First-principles data

[DFT (PBEsol)] SnHgAg2S3Te (010) surface [No. 8], 16.3 Å thick: valence band maximum below the vacuum level = 5.7 eV
[r2SCAN meta-GGA] SnAg2Se2Te (010) surface [No. 36], 11.3 Å thick: valence band maximum below the vacuum level = 5.5 eV
[r2SCAN meta-GGA] Ge6SnSe8, neutral Se vacancy defect (VSe) (next to 2 Ge and 1 Sn) in a sheet, periodic cell with 30 atoms: valence band maximum below the vacuum level = 5.4 eV
[r2SCAN+D3(BJ)-ATM] InAgTe2 (010) surface [No. 33], 13.6 Å thick: valence band maximum below the vacuum level = 5.3 eV
[r2SCAN meta-GGA] CoI3 [No. 148], two-dimensional (2D) nanosheet, 3-layer-thick film: valence band maximum below the vacuum level = 5.7 eV
[DFT (PBEsol)] Rb2CdO2 [Pbcn], (001) surface, 12.6 Å film: valence band maximum below the vacuum level = 3.0 eV
[DFT (PBEsol)] Sc2SiS (11-20) surface [No. 166], 3.7 Å thick: valence band maximum below the vacuum level = 4.3 eV
[HSE06+D3] Ga2Mg2S2Se3 [No. 164], two-dimensional (2D) nanosheet, 2-layer-thick film: valence band maximum below the vacuum level = 5.4 eV
[r2SCAN+D3(BJ)] B7N4P3 [No. 8], two-dimensional (2D) nanosheet, number of layers: 1: valence band maximum below the vacuum level = 4.3 eV
[HSE06 hybrid DFT] CsClF6 [R-3], (11-20) surface, 7.9 Å film: valence band maximum below the vacuum level = 8.4 eV
[r2SCAN+rVV10] HfPt2S3Se3 [Cm], sheet, 1 layer (remark: doubtful): valence band maximum below the vacuum level = 5.8 eV
[mTASK] Tl2S2Te (110) surface [No. 36], 11.9 Å thick: valence band maximum below the vacuum level = 4.3 eV
[DFT (PBEsol)] CdV2Br6, Hf-for-vanadium substitution (Hf_V) in a sheet, 1 out of 10: valence band maximum below the vacuum level = 4.2 eV
[DFT (PBEsol)] ordered In0.2Al0.8Sb (100) surface [No. 119], 8.8 Å thick: valence band maximum below the vacuum level = 4.8 eV
[HISS] SrAuP [P213], (001) surface, 13.1 Å film: valence band maximum below the vacuum level = 4.1 eV
[r2SCAN+rVV10] InBiSb2Te6 [No. 6], two-dimensional (2D) nanosheet, number of layers: 1 (remark: doubtful): valence band maximum below the vacuum level = 5.2 eV
[LAK] SnGe4Si (100) surface [No. 119], H-passivated thin film, t = 8.2 Å: valence band maximum below the vacuum level = 4.5 eV
[r2SCAN+rVV10] ordered Mg0.6Hg0.4Se (100) surface [No. 119], 6.4 Å thick: valence band maximum below the vacuum level = 5.4 eV
[rev-vdW-DF2] SbInSeTe2 [No. 160], two-dimensional (2D) nanosheet, 2-layer-thick film (remark: doubtful): valence band maximum below the vacuum level = 4.7 eV
[SG4] SnPb2SSe2 (11-20) surface [No. 164], 4.2 Å thick: valence band maximum below the vacuum level = 4.4 eV
[r2SCAN meta-GGA] Ti2CeO6 (11-20) surface [No. 162], 5.1 Å thick: valence band maximum below the vacuum level = 7.2 eV
[HISS+SOC] Pb2SSe [I41/amd], (110) surface, 8.5 Å film: valence band maximum below the vacuum level = 5.2 eV
[HISS] Sc2Ge2Se5 (010) surface [No. 8], 8.2 Å thick: valence band maximum below the vacuum level = 5.7 eV
[DFT-LDA] ordered Sn0.2Ge0.8S0.4Se0.6 (11-20) surface [No. 160], 3.9 Å thick: valence band maximum below the vacuum level = 5.1 eV
[r2SCAN+rVV10] Pb2K2Ge2O7 (10-10) surface [No. 147], 10.0 Å thick: valence band maximum below the vacuum level = 5.1 eV
[TASK] Sn2Pb2MgSe5 (100) surface [No. 44], 8.3 Å thick: valence band maximum below the vacuum level = 4.4 eV
[DFT-LDA] Al2MgBa2As4 (010) surface [No. 12], 8.1 Å thick: valence band maximum below the vacuum level = 3.7 eV
[HSE06 hybrid DFT] ZrTl2Br6, (001)-oriented film, slab thickness of about 12 Å, indexed in the ordered cell, Br atoms nearest the surface replaced with I: valence band maximum below the vacuum level = 6.9 eV
[HISS] PdBaCl4 (010) surface [No. 60], 18.6 Å thick: valence band maximum below the vacuum level = 7.6 eV
[r2SCAN meta-GGA] TlYGeBr6, (11-20)-oriented film, slab thickness of about 14 Å, indexed in the ordered cell, Br atoms nearest the surface replaced with Cl: valence band maximum below the vacuum level = 6.7 eV
[HSE06 hybrid DFT] TiNaCs2Cl6 (110) surface [No. 225], 7.3 Å thick: valence band maximum below the vacuum level = 5.9 eV
[r2SCAN meta-GGA] Sn2CdO2Br2, N-for-O substitution (NO) in a sheet, x_N = 16.7% (remark: doubtful): valence band maximum below the vacuum level = 5.9 eV